formula & symmetry & system & method & remark & result \\
\hline
NbMoS4 & P-6m2 & neutral Mo vacancy, 24-atom cell & GFN1-xTB (tight binding) & - & electronic density of states near the Fermi level (within about 0.4 eV) 0.788 states/eV per atom \\
ScZnAlO4 & R3m & (11-20) surface, 6.5 Å film & PBE & - & ionization potential (IP) 5.36 eV \\
fcc Ti & - & (111) surface plane, thickness t = 14.2 Å & PBE & - & electronic density of states near the Fermi level (within about 0.2 eV) 1.890 states/eV per atom \\
TaNbC & C2/m & N substituting for C, under +1.5% of biaxial strain in the (11-20) plane, 1 in 8 & PBEsol & doubtful: it includes the strain energy of another functional's geometry & substitution energy -1.30 eV \\
Pb3SSeTe(100) surface & No. 107 & 8.7 Å thick film & PBE & - & conduction band minimum below the vacuum level 3.85 eV \\
Zr$_2$N & P4$_2$/mnm & (100) surface plane, thickness t = 13.4 Å & PBEsol & - & work function 3.35 eV \\
Au & I4/mmm & ε$_{biaxial}$ = +1.6%, strain plane (001) & PBEsol & - & unit-cell edge length a 2.931 Å; unit-cell parameter c 3.960 Å \\
TaSiC$_2$ & P6$_3$mc & neutral carbon vacancy (VC) (4-fold site), 32-atom cell, chemical potentials of the pure elements & PET-OMAD-S (machine-learned potential) & - & ΔE$_f$ 0.84 eV \\